GGA-PBEsol gives Al4PAs3 [P-4m2, tetragonal] a volume per atom of 22.3 Å3/atom.